Calculations on a loss peak (mostly the Si-H stretch of SiH bonded to three Si) in the infrared difference spectrum (after less before, reacting groups only, field normal to the surface, 20 cm-1 line width) of the step Si-H* + AlMe3 → Si-AlMe2* + CH4 on Si(100)-(2×1) with the dangling bond of each dimer atom saturated by H (1.2 nm² cell) with r2SCAN+rVV10 (remark: not checked against measurements; this method's intensities are noisy on Si and Ge, and weak ones by twofold or more; the product may have lower forms) yield an infrared intensity lost (per cell, as that of one line of the same height) of 17 km/mol.

Calculations on a loss peak (mostly the O-H stretch of weakly hydrogen-bonded OH bonded to Si) in the infrared difference spectrum (after less before, reacting groups only, field normal to the surface, 20 cm-1 line width) of the step O-H* + HfBr4 → O-HfBr3* + HBr on hydroxylated α-cristobalite SiO₂(101) (single silanols, 4.9 OH/nm²) (1.6 nm² cell) with r2SCAN+rVV10 (remark: not checked against measurements; the product may have lower forms) yield an infrared intensity lost (per cell, as that of one line of the same height) of 36 km/mol.